First-principles data

- triclinic C22H40N4 (#2): r2SCAN+rVV10 mean atomic volume 7.7 A^3/atom
- orthorhombic BaLiS3Y (#63): r²SCAN electron effective mass along a 0.33 m_e, effective electron mass in the b direction 0.60 m_e, m_e* along c 0.82 m_e